Computed values

interstitial H in the GeO2/Ge(110) interface region, host a-GeO2, depth from interface 2: 0.9 Å, bonded neighbors: 1 O at q = +1, 1 O at q = -1; DFT-r2SCAN (remark: one site in one model; includes a wider rearrangement of the stack; the H stays a proton, with its electrons on the stack's own atoms; the same calculation in HSE06 missed its lab check); defect effective U parameter centered on charge state 0: -0.36 eV
beta-Ga2O3 (C2/m), Hf on Ga's site next to Zn on Ga's site, charge +1, spin 1/2, on the Ga site with 4 O at a mean 1.84 Å and the Ga site with 6 O at a mean 2.00 Å, about C1 symmetry, nucleus: Ga with 4 O at 1.82 to 1.87 Å, 3.19 Å from the atom with the most spin; PBEsol on HSE06 geometries (remark: the isotropic part lacks core polarization); isotropic hyperfine parameter a(⁶⁹Ga): -29.1 MHz; Ga-69 dipolar hyperfine constant A_dip (A∥ = A_iso + 2A_dip): 0.80 MHz
distorted cubic TaN(100), bare, with adsorbed PCl3, coverage 0.65 per nm², reacted: split into P (on N and Ta) and 3 × Cl (on Ta), 3 P-Cl bonds opened; vdW-DF2 (remark: the same calculation in r2SCAN+rVV10 missed its lab check; the clean slab has a lower form in this method; may include a relaxation of the slab itself; the thin slab distorts; the surface is metastable, as it has a lower form); E_ads for reactive adsorption from the gas phase (negative if exothermic): -6.44 eV
hydroxylated monoclinic HfO2(-111) with terminal and bridging OH densities of 2.3 and 2.3 nm⁻² respectively, band of the C-C stretch of CH3 bonded to C (one mode per cell) at the reacting site after the step O-H* + ZnEt2 → O-ZnEt* + C2H6, computational cell 1.3 nm² in area; rev-vdW-DF2 (remark: the product may have lower forms); average length of the stretching bonds: 1.538 Å
amorphous ZrSiO4 with one added Mo atom, q = +5, E_F = E_g/2 above the VBM, average of the lowest-energy sites of all cells; DD-PBE0 on r2SCAN geometries (remark: not checked against measurements; a learned potential made the glass); solution energy referenced to the isolated Mo atom: -4.00 eV
Ni2Al3 (P-3m1, No. 164), free-standing (10-10) nanofilm (thickness 1.11 nm), 10 atomic planes, both outermost planes Al, [0001] transport at 300 K; RPBE on rescaled r2SCAN geometries (remark: not checked against measurements); conductance per unit width in the ballistic limit: 5.02 G₀/nm; area-normalized ballistic conductance: 0.345 ×10¹⁵ S/m²; ballistic conductance per area normalized to the bulk value: 0.768; (σ/τ)/(σ/τ)_bulk at equal constant τ: 0.631
hexagonal La2O3(0001) hydroxylated to 10.0 OH groups/nm², adsorbed product of the step O-Zr(NEtMe)3* + H2O → O-Zr(NEtMe)2(OH)* + HNEtMe (earlier: Zr(NEtMe)4 binds at O-H and loses NEtMe as HNEtMe), at a coverage of 0.83/nm²; r2SCAN on r2SCAN+rVV10 geometries (remark: one of several forms of this termination; the surface is metastable, as it has a lower form; the product may have lower forms); adsorbate-induced vacuum level shift relative to the adsorbate-free surface: 0.54 eV
reaction Ir(EtCp)(cod)* → Ir(cyclo[C(CH2CH2)CHCHCHCH])(cod)* + H* on Ir(100), cod: 1,5-cyclooctadiene; harmonic transition-state theory on RPBE//rev-vdW-DF2; log10 γ at 300 °C, γ = reaction probability per gas-surface collision: -13.0
Si2H6* → SiH3SiH2* + H* step on an Ru(10-15) slab with 2.4 Me-amd per nm² already adsorbed, 1.69 nm² cell, Me-amd: N,N'-dimethylacetamidinate; rev-vdW-DF2; breaking Si-H bond distance at the TS: 2.34 Å; imaginary frequency of the transition state (magnitude, rigid slab): 320 cm^-1; q_ads(TS), net Bader charge: 0.32 e; ZPE difference between transition state and initial state: -0.06 eV
AlN(10-10) surface with each top-layer Al capped by one OH and each top-layer N by one H, band of the antisymmetric Si-C stretch of CH3 bonded to Si (mixed with the rock of CH3 bonded to Si; 2 modes per cell) at the reacting site after the step O-H* + SiMe3(NMe2) → O-SiMe3* + HNMe2, computational cell 0.9 nm² in area; DFT-PBEsol (remark: not checked against measurements; the product may have lower forms; rough, from few k-points); infrared band strength per cell, summed over the two in-plane axes: 2.1 km/mol
Cu (Fm-3m), Ni-H pair (Ni on Cu's site and interstitial H), 108-site supercell; PBEsol on rescaled r2SCAN geometries (remark: not checked against measurements); binding energy (most stable structure identified, positive for attraction and negative for repulsion): 0.179 eV
Si(100)-2×1 surface saturated with H–Si–Si–OH dimers, all oriented the same way within a row, O atom (in a molecule with no bond to the surface; bonded to S; accepting an H bond from O; one of 2 alike) of intact adsorbed MeSO3H, at a coverage of 0.85/nm²; r2SCAN ΔSCF on r2SCAN+rVV10 geometries (remark: not checked against measurements; the surface is metastable, as it has a lower form; at best metastable, as a reacted form is lower); ΔBE(O 1s) relative to gas-phase MeSO3H (O bonded to S): -1.25 eV; initial-state part of the O 1s shift (relative to O bonded to S in gaseous MeSO3H): 0.21 eV; final-state (screening) part of the O 1s shift (relative to O bonded to S in gaseous MeSO3H): -1.46 eV
GaAlSb2 (P-4m2, No. 115), vanadium substituting for Ga, ordered alloy, under the most favorable growth conditions for the defect, Δμ_V = -0.36 eV and Δμ_Ga = -0.29 eV relative to the elemental phases; r2SCAN+rVV10 with HSE06 band edges (remark: not checked against measurements); energy of formation for net charge 0 with the electron chemical potential at the VBM: 1.27 eV; energy of formation for net charge -1 with the electron chemical potential at the VBM: 2.24 eV; defect formation energy at mid-gap: 1.27 eV
SiC (P63mc, No. 186), N replacing Si at an edge-type threading dislocation with an a-type Burgers vector, 4H stacking, [0001] line with b = 1/3⟨11-20⟩, glide on (1-100), lowest-energy reconstruction found for the core, single defect per 10.1 Å length of dislocation; HSE06 on r2SCAN geometries (remark: the same calculation in r2SCAN missed its lab check in Si; may not be converged with the cell's size; a better reconstructed core would probably bind less); E_b to the dislocation (E_b > 0 attractive), E_F − E_VBM = 0.97 eV: 5.71 eV; E_b to the dislocation (E_b > 0 attractive), E_F − E_VBM = 1.89 eV: 5.67 eV
amorphous Ga-Zn-O with Ga:Zn = 1:1, Ga atom (bonded to 4 O; 3.18 Å from the defect) at an O vacancy holding one H (charge -1; as H on metal; the missing O was bonded to 1 Ga and 3 Zn; nearest metals Zn at 1.7 Å, Zn at 1.9 Å, Ga at 2.2 Å, Zn at 2.6 Å and Ga at 3.2 Å); DFT-r2SCAN (remark: not checked against measurements; a learned potential made the glass; metals trap two of the electrons; without the cell's charged background, about 0.2 eV higher per unit of positive charge; with the core hole its sign may differ); Ga 1s binding energy shift without final-state effects, relative to the Ga average in the defect-free film: -0.56 eV; Ga 1s binding energy shift in the initial-state approximation, relative to the same atom without the defect: -0.27 eV
amorphous Al2O3/amorphous SiO2 heterostructure, Si atom (bonded to 3 O at 1.61 to 1.64 Å and 1 Si at 2.44 Å; 1.4 Å from the defect's centre; 4.3 Å into the amorphous SiO2 from the interface) at an O vacancy (charge 0; 4.8 Å into the amorphous SiO2 from the interface) in a stack; r2SCAN ΔSCF on HSE06 geometries (remark: atoms' shifts narrowly missed their lab check; one small model of the interface; the frozen core made Si's shifts 12% too large in test molecules); E_B(Si 2p, with defect) − E_B(Si 2p, same atom without defect): -0.66 eV
solution-phase equilibrium [Y(C3H2O4)(H2O)5]⁺ ⇄ [Y(C3H2O4)(OH)(H2O)4] + H⁺ (solvent: water), ligand, in any protonation state: malonate; ωB97M-V/C-PCM//B3LYP-D4 with no outer waters and a literature proton hydration energy (remark: the same calculation in ωB97M-V/SMD missed its lab check); pKa value at 25 °C: 4.2
Rh (Fm-3m, No. 225), foreign W atom on the (111) crystal face, referenced to tungsten replacing a surface-layer rhodium atom in the middle of the terrace, one solute per 8.0 Å of step, on unreconstructed vicinal (332) with terraces of width 12.3 Å and close-packed B steps exposing triangular microfacets; LDA on rescaled PBEsol geometries (remark: not checked against measurements); substitutional site energy at a step-edge Rh position: 0.18 eV; site energy of the solute embedded in the lower terrace in place of a top-layer rhodium atom at the step foot: -0.54 eV; site energy as a step-attached adatom (extra Rh atom referenced to the bulk): 1.17 eV; site energy as a terrace adatom (extra Rh atom referenced to the bulk): 2.42 eV
sinoite (Si2N2O), Ni substituting for Si, charge 0, spin 2, about C1 symmetry, nucleus: O with 2 Si at 1.61 to 1.63 Å, 3.77 Å from the atom with the most spin; DFT-HSE06; smallest-magnitude principal value of the ¹⁷O hyperfine tensor: -1.71 MHz; principal component of A(¹⁷O) with the second-largest magnitude: -1.89 MHz; ¹⁷O HFC principal value A_ii (greatest in magnitude): -4.94 MHz; core correction A_1c to the ¹⁷O Fermi-contact hyperfine coupling: 0.73 MHz
HfN (Fm-3m), Cr migration by the vacancy mechanism, on Hf's site, paired with a vacancy of Hf; PBEsol on r2SCAN geometries; μ(Cr) at the transition state: 1.06 μB
clean Ga-adatom GaN(0001)-(2×2) surface, reaction AsH3(g) → AsH2* + H* (dissociative adsorption; AsH2 goes to the Ga rest atom and H to the Ga adatom) at an adatom and the nearest rest atom (bare Ga and bare Ga), slab model with a 1.05 nm² lateral cell; HSE06-D3(BJ)//r2SCAN+rVV10 (remark: r2SCAN+rVV10 missed its lab check on barriers); barrier height referenced to the adsorbed state: 0.60 eV; relative energy of the transition state (zero = separated reactants): -0.69 eV; reverse barrier: 1.34 eV
amorphous In-Ga-Zn oxide (In:Ga:Zn = 1:4:1), O atom (bonded to 3 Ga; 3.79 Å from the defect) at an O vacancy holding two H (charge 0; as two H on metals; the missing O was bonded to 2 Ga and 1 Zn; nearest metals Ga at 1.8 Å, Ga at 2.4 Å, Zn at 2.6 Å, Ga at 3.0 Å and Ga at 3.6 Å); LAK on r2SCAN geometries (remark: such values missed their lab check; a learned potential made the glass; includes a lasting rearrangement of the glass); ¹⁷O C_Q: 4.92 MHz
rutile-type TiO2 with 2 Y and 1 Mo substituted on the Ti sublattice per 16-formula-unit cell, stress-free P1 cell, most stable atomic arrangement found, axes from the ideal rutile unit cell (a ≤ b); PBEsol on r2SCAN+rVV10 geometries (remark: not checked against measurements; the rutile cell is partly reconstructed; the rutile cell can't hold a distortion that may lower it); ⟨Z*_aa⟩ of Ti: 5.88 e; mean Ti BEC along b: 5.92 e; mean cc component of the Born effective charge tensor of Ti: 6.94 e; ⟨Z*_aa⟩ of Y: 4.07 e; mean Y BEC along b: 4.12 e; mean cc component of the Born effective charge tensor of Y: 5.19 e
amorphous Si40O70 cell representing SiOₓ at x = 1.75, reaction Si-Si + HBr → Si-Br + H-Si of one molecule with one Si-Si bond, attack on Si bonded to 3 O and 1 Si at one representative 2.35 Å bond, displacing Si bonded to 3 O and 1 Si at 106°, 109° and 117° to the breaking bond; r2SCAN on r2SCAN+rVV10 geometries (remark: barely checked against measurements; the glass is a bond-switching model; other bonds change too; probably about 0.2 eV too low, to judge by coupled cluster on molecules); transition state energy E_TS (referenced to the free gas and pristine glass): 2.10 eV; E_TS − E(lowest state of the molecule beside the bond): 1.93 eV